Computed values

With PBE0@PBE, we obtain for monoclinic K6BiSbO8 [P2, #3] a calculated Eg of 3.41 eV.
With HSE06@PBE, we obtain for quartz-type BeF2 [P3_121, #152] (shear strain of +1.5% between the [11-20] and [0001] directions) a calculated Eg of 10.42 eV.